First-principles data

Co4Al3Fe (Im-3m) / LDA / highest spin magnetic moment among all atomic sites: 2.541 Bohr magnetons / formation energy referenced to the Pm-3m phases of CoFe and CoAl: 11.54 meV per atom
CsRbB2C14 (Cm), neutral B interstitial, 36-atom cell / PBEsol (remark: doubtful) / highest spin magnetic moment among all atomic sites: 0.360 Bohr magnetons
Ge3N8Si3 (R-3m), neutral vacancy on the Ge sublattice (4-fold site), supercell size: 28 atoms / PBE / highest spin magnetic moment among all atomic sites: 0.212 Bohr magnetons
Cs2MnTe2 (C2/c) / r2SCAN / highest spin magnetic moment among all atomic sites: 4.350 Bohr magnetons